Task: estimate the DFT-PBE result for a neutral vacancy on the nitrogen sublattice (next to 3 Si) in ordered Ge1.5Si1.5N4 (R3) (supercell of 28 atoms).
Answer: total magnetic moment per cell 0.999 μ_B and highest spin moment of any atom 0.095 μ_B

Q: What does rVV10 give for germanium on the gallium site (site 5 of 6) in ordered In0.25Ga0.75Te0.25Se0.75 (P1) (substitution level 1/12) (remark: doubtful)?
A: The total magnetic moment per cell is 0.000 μ_B and the highest spin moment of any atom is 0.000 μ_B.

Q: What does DFT-PBEsol give for cadmium on the aluminum site in ordered In0.5GaAl0.5O3 (R3) (substitution level 1/4)?
A: The total magnetic moment per cell is 0.999 μ_B and the highest spin moment of any atom is 0.117 μ_B.

Task: estimate the DFT (LDA) result for germanium on the aluminum site in CsAlO2 (Fd-3m) (substitution level 1/8).
Answer: total magnetic moment per cell 0.925 μ_B and highest spin moment of any atom 0.172 μ_B

Q: What does DFT-PBEsol give for a neutral yttrium-on-tantalum antisite defect (site 2 of 2) in YScTa2O8 (P2) (supercell of 24 atoms)?
A: The total magnetic moment per cell is 1.999 μ_B and the highest spin moment of any atom is 0.313 μ_B.

Task: estimate the DFT-r2SCAN result for Al substituting for Ni in ilmenite NiTiO3 (R-3) (1 in 8).
Answer: total magnetic moment per cell 13 μ_B and highest spin moment of any atom 1.586 μ_B

Q: What does AM05 give for arsenic on the sulfur site (site 3 of 3) in Lu4S5O (C2) (20% As substitution)?
A: The total magnetic moment per cell is 0.943 μ_B and the highest spin moment of any atom is 0.284 μ_B.

Task: estimate the WC result for a neutral Ta vacancy in ferroelectric LiTaO3 (R3c) (40-atom cell).
Answer: total magnetic moment per cell 5 μ_B and highest spin moment of any atom 0.945 μ_B

Task: estimate the DFT-PBEsol result for a neutral vacancy on the aluminum sublattice in ordered In0.5Ga0.25Al0.25N (P3m1) (supercell of 32 atoms) (remark: doubtful: the moment doesn't fit the electron count, so bands are partly filled on this k-mesh).
Answer: total magnetic moment per cell 2.401 μ_B and highest spin moment of any atom 0.414 μ_B

Task: estimate the DFT (LDA) result for magnesium on the indium site (next to 3 P and 1 Sb) in ordered InP0.5As0.25Sb0.25 (R3m) (substitution level 1/16) (remark: doubtful).
Answer: total magnetic moment per cell 0.000 μ_B and highest spin moment of any atom 0.000 μ_B

Task: estimate the PBE0 result for cadmium on the yttrium site in zircon-type YVO4 (25% Cd substitution) (remark: doubtful).
Answer: total magnetic moment per cell 1 μ_B

Q: What does PW91 give for a neutral vacancy on the aluminum sublattice in ordered Al0.75Ga0.25P (P-43m) (supercell of 32 atoms) (remark: doubtful: the moment doesn't fit the electron count, so bands are partly filled on this k-mesh)?
A: The total magnetic moment per cell is 1.889 μ_B and the highest spin moment of any atom is 0.143 μ_B.

Q: What does DFT-r2SCAN give for a neutral Mg vacancy (site 2 of 2) in MgZn2O3 (R3) (24-atom cell)?
A: The total magnetic moment per cell is 2 μ_B and the highest spin moment of any atom is 0.325 μ_B.

Q: What does DFT-PBE give for a neutral vacancy on the oxygen sublattice in Co3O4 (I41/amd) (supercell of 28 atoms) (remark: doubtful: the cells may be in different spin or electronic states, so their differences needn't come from the stated change)?
A: The total magnetic moment per cell is 12 μ_B.

Task: estimate the PBE+U result for N substituting for O (site 6 of 10) in Ta3VO10 (Pm) (5% N).
Answer: total magnetic moment per cell 1 μ_B and highest spin moment of any atom 0.275 μ_B

Task: estimate the DFT-PBE result for a neutral vacancy on the nitrogen sublattice (site 1 of 2) in ZrTiN2O (Cc) (supercell of 30 atoms).
Answer: total magnetic moment per cell 0.996 μ_B and highest spin moment of any atom 0.224 μ_B